{"formula": "bare Si(100), with buckled dimers (p(2×2))", "case": "one impact of a neutral 35 eV Ar atom, incident along the normal, on a line that passes 1.79 Å from Si at the top and 0.84 Å from Si 1.4 Å below the top, slab at 0 K", "xc": "r2SCAN+rVV10 on r2SCAN geometries", "remark": "not checked against measurements; one trajectory, not a mean", "lasting change in total energy on going from the undisturbed target and free incident particle to the relaxed target plus any departed particles at rest [eV]": 5.68}